Simulation summary

formula & system & theory & remark & result \\
\hline
amorphous In-Ga-O with In:Ga = 1:2 & O atom (bonded to 3 Ga at 1.84 to 2.11 Å), quenched, defect-free, sample ID 7 & r²SCAN with semicore states & such values missed their lab check; a learned potential made the glass & ¹⁷O C_Q 4.51 MHz \\
a-InGaZnO (In:Ga:Zn = 10:1:1) & O atom (bonded to 1 In, 1 Ga and 1 Zn at 1.80 to 2.12 Å), quenched, defect-free, sample ID 6 & r²SCAN with semicore states & such values missed their lab check; a learned potential made the glass & ¹⁷O C_Q 5.35 MHz \\
amorphous In-Zn-O with In:Zn = 1:3 & O atom (of a hydroxyl; neighbours In at 2.10 Å (which has 6 O), In at 2.20 Å (5 O), In at 2.32 Å (6 O); H at 0.973 Å; 0.97 Å from the defect) at interstitial H (charge +1; as a hydroxyl; nearest metals Zn at 2.3 Å, In at 2.5 Å, In at 2.5 Å, In at 2.7 Å and In at 2.8 Å) & HSE06 on r²SCAN geometries & such values missed their lab check; a learned potential made the glass & ¹⁷O C_Q -5.89 MHz; quadrupolar asymmetry parameter η$_{Q}$ 0.46 \\
amorphous In-Zn-O with In:Zn = 5:1 & O atom (bonded to 4 In; 3.85 Å from the defect) at interstitial H (charge +1; as a hydroxyl; nearest metals Zn at 2.5 Å, In at 2.6 Å, In at 2.7 Å, In at 2.9 Å and In at 3.1 Å) & HSE06 on r²SCAN geometries & such values missed their lab check; a learned potential made the glass & ¹⁷O C_Q -1.95 MHz \\
amorphous Ga-Zn-O with Ga:Zn = 1:1 & O atom (bonded to 2 Ga and 2 Zn at 1.83 to 2.33 Å), quenched, defect-free, sample ID 6 & r²SCAN with semicore states & such values missed their lab check; a learned potential made the glass; the sign means little, as η is near 1 & ¹⁷O C_Q 2.96 MHz \\
Ga$_{2}$O$_{3}$ (amorphous) & O atom (bonded to 3 Ga; 2.78 Å from the defect) at an O vacancy holding two H (charge 0; as two H on metals; the missing O was bonded to 3 Ga; nearest metals Ga at 1.8 Å, Ga at 1.9 Å, Ga at 2.0 Å, Ga at 2.8 Å and Ga at 3.2 Å) & LAK on r²SCAN geometries & such values missed their lab check; a learned potential made the glass & ¹⁷O C_Q 5.02 MHz \\
amorphous Ga-Zn-O with Ga:Zn = 2:1 & O atom (bonded to 3 Ga; 2.89 Å from the defect) at an O vacancy (charge +2; the missing O was bonded to 2 Ga and 1 Zn; nearest metals Zn at 2.4 Å, Ga at 2.5 Å, Ga at 2.8 Å, Ga at 2.9 Å and Zn at 3.3 Å) & HSE06 on r²SCAN geometries & such values missed their lab check; a learned potential made the glass & ¹⁷O C_Q 4.95 MHz \\
amorphous In-Zn-O with In:Zn = 2:1 & O atom (bonded to 4 In at 2.05 to 2.30 Å), quenched, defect-free, sample ID 3 & r²SCAN with semicore states & such values missed their lab check; a learned potential made the glass & ¹⁷O C_Q -3.85 MHz \\
a-InGaZnO (In:Ga:Zn = 2:3:1) & O atom (bonded to 2 In, 1 Ga and 1 Zn at 2.06 to 2.22 Å), quenched, defect-free, sample ID 8 & r²SCAN with semicore states & such values missed their lab check; a learned potential made the glass & ¹⁷O C_Q -1.73 MHz \\
amorphous In-Ga oxide (In:Ga = 1:5) & O atom (bonded to 2 In and 1 Ga; 2.98 Å from the defect) at an O vacancy (charge 0; the missing O was bonded to 1 In and 2 Ga; nearest metals Ga at 1.3 Å, Ga at 1.4 Å, In at 2.6 Å, Ga at 3.3 Å and In at 3.7 Å) & HSE06 on r²SCAN geometries & such values missed their lab check; a learned potential made the glass & ¹⁷O C_Q 5.00 MHz \\
a-InGaZnO (In:Ga:Zn = 1:3:6) & O atom (bonded to 4 Zn at 1.91 to 1.98 Å), quenched, defect-free, sample ID 8 & r²SCAN with semicore states & such values missed their lab check; a learned potential made the glass & ¹⁷O C_Q 1.32 MHz \\
a-InGaZnO (In:Ga:Zn = 3:2:1) & O atom (bonded to 1 In, 1 Ga and 1 Zn at 1.81 to 2.13 Å), quenched, defect-free, sample ID 7 & LAK on r²SCAN geometries & such values missed their lab check; a learned potential made the glass & ¹⁷O C_Q 4.45 MHz \\